First-principles data

Task: estimate the HSE06 result for Pb3CdS4 (Imm2).
Answer: computed max. energy gap near E_F 1.502 eV and computed energy gap between occupied and unoccupied states 1.502 eV

Q: What does r2SCAN give for Sn6AgAu2Pd3(1 0 0) surface (C2/m) (19.8 Å thin film)?
A: The work function φ is 4.46 eV.

Task: estimate the PBEsol result for Ga3Rh2RuSc3 (P-62m).
Answer: B_0 137 GPa

Q: What does HSE06 give for La6Pd3PtGe4 (C2)?
A: The atomic volume is 25.5 Å³/atom.

Task: estimate the HISS result for PbSnLa4O10 (P2/m).
Answer: B_0 166 GPa

Task: estimate the r2SCAN+D3(BJ) result for gallium on the mercury site (site 2 of 2) in HgCdMgS3 (P3m1) (sublattice concentration 1/6) (remark: doubtful: the moment doesn't fit the electron count, so bands are partly filled on this k-mesh).
Answer: total spin magnetic moment of the cell 0.556 μ_B and largest local spin magnetic moment μ_spin 0.053 μ_B

Q: What does r2SCAN+D3(BJ)-ATM give for a neutral vacancy on the silver sublattice in AgPdSc2 (P4/mmm) (vs. pure elements, 32 atoms/cell)?
A: The E_f is 1.39 eV.

Q: What does r2SCAN give for neutral carbon at an interstitial site in Cu2TiGe (P4/mmm) (32-atom simulation cell)?
A: The mean density of states in a window of roughly ±0.4 eV centred on E_F is 0.460 states/eV per atom.

Q: What does r2SCAN give for AlNbZrC(11-20) surface (P-6m2) (6.3 Å thin film)?
A: The mean density of states in a window of roughly ±0.2 eV centred on E_F is 0.586 states/eV per atom.

Q: What does PBEsol give for Ni2CoFe2 (R-3m)?
A: The polycrystalline transverse sound velocity is 2.745 km s⁻¹ and the Debye temperature (elastic) is 416.2 K.

Task: estimate the BEEF-vdW result for a neutral vacancy on the nickel sublattice (site 1 of 4) in Ni9CoZr2 (P4/mmm) (vs. pure elements, 48 atoms/cell) (remark: doubtful: it includes the strain energy of another functional's geometry).
Answer: E_f 1.47 eV

Q: What does rVV10 give for In2Te5 (C2/m)?
A: The B_0 is 22 GPa.